First-principles data

Formula  Symmetry  Theory  Remark  Formation energy [eV/atom]
tetragonal Ca4GeTe5  I4  PET-OMAD-S (machine-learned potential)  -  -1.32
monoclinic ZnInGeAs3  Cm  PBEsol  -  -0.13
rhombohedral Sc4RhInGa2  R-3m  r2SCAN  -  -0.70
hexagonal Sc6IrAs2  P-62m  BEEF-vdW  doubtful: it includes the strain energy of another functional's geometry  -0.87
monoclinic Au6In2Bi3Sb  Pm  r2SCAN  -  -0.11
orthorhombic YScIr  Pnma  HSE06  doubtful: it includes the strain energy of another functional's geometry  -0.90
BaSrPd2Pb6  Amm2  PBEsol  -  -0.44
tetragonal Sc5Ru4Au  P4/mmm  r2SCAN  -  -0.70